SCAN run on scandium gold tin germanide Sc4Au4SnGe3 [P-43m] finished: E_form = -0.99 eV atom⁻¹
PBE+D3(BJ) run on ZrTiSe2Te2 [Pm], nanosheet, 1 layer finished: E_form = -0.88 eV atom⁻¹